Simulation summary

With HSE06 with spin-orbit coupling where it matters, we obtain for CaCd2P2 (P-3m1) a CBM effective mass of 0.15 m_0.
With r2SCAN meta-GGA, we obtain for SnSe (C2/m, No. 12) a CBM effective mass of 0.23 m_0.
Calculations on TlGa(BO₃)₂ (R3̄, No. 148) with r2SCAN meta-GGA yield a CBM effective mass of 0.57 m_0.
With r2SCAN+D4, we obtain for Sb₂OSeS (C2/m, No. 12) a CBM effective mass of 0.38 m_0.
Calculations on Mg3BN3 (P63/mmc) with r2SCAN meta-GGA yield a CBM effective mass of 0.36 m_0.
As measured, Bi2Te3 (R-3m) has an electron mass of 0.58 m_e (tetradymite, density-of-states). With r2SCAN meta-GGA, we obtain for rhombohedral Bi₂Te₃ a CBM effective mass of 0.17 m_0.
With r2SCAN+D4, we obtain for BiCl₃ (Pnnm, No. 58) a CBM effective mass of 1.06 m_0.
Calculations on AlGeTe (R3̄m, No. 166) with r2SCAN+D4 yield a CBM effective mass of 0.10 m_0.
With r2SCAN+rVV10, we obtain for Bi₃O₂SI₃ (P4mm, No. 99) a CBM effective mass of 0.30 m_0.
With r2SCAN meta-GGA, we obtain for thortveitite-type Sc₂Ge₂O₇ (C2/m, No. 12) a CBM effective mass of 2.57 m_0.
Calculations on SbBr₂Cl (Cc, No. 9) with PBE+D3 yield a CBM effective mass of 0.74 m_0.
Calculations on CsAu₂Bi (P4/nmm, No. 129) with r2SCAN+rVV10 yield a CBM effective mass of 0.18 m_0.